monoclinic HfO2 [#14], As_Hf, overall spin moment 0 μB when the defect charge is +1, 1 μB when it is 0 by HISS (remark: one charge is never the lowest (negative U); this method missed its lab check) → (+/0) charge transition level above the VBM 3.44 eV, donor ionization energy (+/0) 3.13 eV
beta-Ga2O3, N_O–Ti_Ga complex, most stable geometry for each charge state by HSE06 (remark: the pair may not be bound; not checked against measurements) → (+/0) charge transition level above the VBM 1.76 eV, pressure coefficient of the (+1/0) charge transition level with respect to the valence band edge -6 meV/GPa, shift per unit pressure of the (+1/0) trap depth measured from the conduction band edge, EC − ET 53 meV/GPa
interstitial Al in PSG, P/Si = 0.125, averaged over cells with only the lowest-energy site of each counted by r²SCAN+rVV10 on r²SCAN geometries (remark: not checked against measurements; the glass is a bond-switching model; charge or spin leaves the guest in some cells) → (+/0) charge transition level above the VBM 3.16 eV
ordered Ga0.125Al0.875N [#8], Ta_Al, chemically ordered alloy, 4b site, 4 N neighbors, mean bond length 1.89 Å by HSE06 (remark: spin-orbit coupling matters here, and is left out; less sure for a partly filled d or f shell; the host's gap may be too narrow) → (2+/+) charge transition level above the VBM 3.29 eV, (2+/+) charge transition level below the CBM 1.94 eV, (+/0) charge transition level above the VBM 4.00 eV, donor ionization energy (+/0) 1.23 eV